Task: estimate the r2SCAN result for Ca2Rh4GeP3 [P-4m2].
Answer: plasma frequency 3.81 eV, rms Fermi velocity 5.03 ×10⁵ m/s, resistivity times mean free path 17.8 ×10⁻¹⁶ Ω m², lowest plasma frequency 2.20 eV, highest plasma frequency 4.40 eV and resistivity times mean free path along best axis 13.3 ×10⁻¹⁶ Ω m²

Q: What does r2SCAN give for MgRhAgIn [F-43m]?
A: The plasma frequency is 6.99 eV, the rms Fermi velocity is 8.69 ×10⁵ m/s and the resistivity times mean free path is 9.06 ×10⁻¹⁶ Ω m².

Task: estimate the r2SCAN+rVV10 result for As4Te3 [R-3m].
Answer: plasma frequency 1.59 eV, rms Fermi velocity 7.04 ×10⁵ m/s, resistivity times mean free path 144 ×10⁻¹⁶ Ω m², lowest plasma frequency 0.98 eV, highest plasma frequency 1.82 eV and resistivity times mean free path along best axis 112 ×10⁻¹⁶ Ω m²

Q: What does r2SCAN give for HfTiNbRh [P4mm]?
A: The plasma frequency is 4.75 eV, the rms Fermi velocity is 3.72 ×10⁵ m/s, the resistivity times mean free path is 9.00 ×10⁻¹⁶ Ω m², the lowest plasma frequency is 3.28 eV, the highest plasma frequency is 5.34 eV and the resistivity times mean free path along best axis is 7.44 ×10⁻¹⁶ Ω m².

Task: estimate the r2SCAN+rVV10 result for La6As5Te [C2/m].
Answer: plasma frequency 2.70 eV, rms Fermi velocity 6.20 ×10⁵ m/s, resistivity times mean free path 42.5 ×10⁻¹⁶ Ω m², lowest plasma frequency 2.57 eV, highest plasma frequency 2.83 eV and resistivity times mean free path along best axis 38.5 ×10⁻¹⁶ Ω m²

Q: What does r2SCAN+U give for CaCu3Ni4O12 [Im-3]?
A: The plasma frequency is 2.64 eV, the rms Fermi velocity is 3.67 ×10⁵ m/s, the resistivity times mean free path is 27.0 ×10⁻¹⁶ Ω m² and the spin polarisation of current is 100 %.

Task: estimate the r2SCAN result for Ba6Pd3Au [P21/m].
Answer: plasma frequency 1.45 eV, rms Fermi velocity 2.16 ×10⁵ m/s, resistivity times mean free path 55.5 ×10⁻¹⁶ Ω m², lowest plasma frequency 1.15 eV, highest plasma frequency 1.69 eV and resistivity times mean free path along best axis 44.0 ×10⁻¹⁶ Ω m²

Q: What does r2SCAN give for ZrPd14In [P4/mmm]?
A: The plasma frequency is 3.94 eV, the rms Fermi velocity is 3.23 ×10⁵ m/s, the resistivity times mean free path is 12.3 ×10⁻¹⁶ Ω m², the lowest plasma frequency is 3.50 eV, the highest plasma frequency is 4.14 eV and the resistivity times mean free path along best axis is 11.6 ×10⁻¹⁶ Ω m².

Task: estimate the r2SCAN result for WCrRuPt [Pmmm].
Answer: plasma frequency 4.79 eV, rms Fermi velocity 5.21 ×10⁵ m/s, resistivity times mean free path 12.1 ×10⁻¹⁶ Ω m², lowest plasma frequency 4.26 eV, highest plasma frequency 5.32 eV and resistivity times mean free path along best axis 9.95 ×10⁻¹⁶ Ω m²

Q: What does r2SCAN give for La3Rh2In3 [C2/m]?
A: The plasma frequency is 2.84 eV, the rms Fermi velocity is 4.03 ×10⁵ m/s, the resistivity times mean free path is 26.1 ×10⁻¹⁶ Ω m², the lowest plasma frequency is 2.36 eV, the highest plasma frequency is 3.33 eV and the resistivity times mean free path along best axis is 19.3 ×10⁻¹⁶ Ω m².

Q: What does r2SCAN give for Zr5Ga2Si [I4/mcm]?
A: The plasma frequency is 2.38 eV, the rms Fermi velocity is 2.30 ×10⁵ m/s, the resistivity times mean free path is 24.0 ×10⁻¹⁶ Ω m², the lowest plasma frequency is 2.37 eV, the highest plasma frequency is 2.38 eV and the resistivity times mean free path along best axis is 23.5 ×10⁻¹⁶ Ω m².

Task: estimate the r2SCAN result for Ca3Cu4Zn2 [C2/m].
Answer: plasma frequency 4.69 eV, rms Fermi velocity 5.67 ×10⁵ m/s, resistivity times mean free path 13.8 ×10⁻¹⁶ Ω m², lowest plasma frequency 3.10 eV, highest plasma frequency 5.70 eV and resistivity times mean free path along best axis 10.1 ×10⁻¹⁶ Ω m²